Simulation summary

thermal-mode ALD of CoAl, step 1 Co(CH2CHCH2)(CO)3, step 2 Al(CH3)3, on the CoAl(110) growth surface with both Al and Co in the terminating layer, doses: 10 Pa for 2 s then 100 Pa for 10 s, with 5 s purges
functional: a mean-field microkinetic model on rev-vdW-DF2 (worse than guessing on published processes)
remark: this model missed its lab check; growth from the precursor alone may be false; the model has no sink for the precursor's carbon, so any that stays limits growth; no growth of CoAl, with solid C favoured; that may be false, as this functional puts deposition too far uphill; not yet steady
net Al gain per ALD cycle at a substrate temperature of 100 °C: 0.00 atoms/nm²
net Co gain per ALD cycle at a substrate temperature of 100 °C: 0.0099 atoms/nm²

thermal ALD of RhAl on Al/Rh-terminated RhAl(110) from Rh(acac)(CO)2, then Al(CH3CH(CH2)CH3)3, doses: 10 Pa for 2 s then 100 Pa for 10 s, with 5 s purges, acac: acetylacetonate
functional: a mean-field microkinetic model on optB88-vdW//rev-vdW-DF2 (worse than guessing on published processes)
remark: this model missed its lab check; the model has no sink for the precursor's carbon, so any that stays limits growth; saturation is unsure, as dense layers rebuild the surface; no growth of RhAl, with solid Al2O3 favoured; that may be false, as this functional puts deposition too far uphill; the co-reactant alone keeps depositing its own metal
net Al gain per ALD cycle at a substrate temperature of 300 °C: 0.00 atoms/nm²
net Rh gain per ALD cycle at a substrate temperature of 300 °C: 0.00 atoms/nm²
net Al gain per ALD cycle at a substrate temperature of 400 °C: 0.00 atoms/nm²
net Rh gain per ALD cycle at a substrate temperature of 400 °C: 0.00 atoms/nm²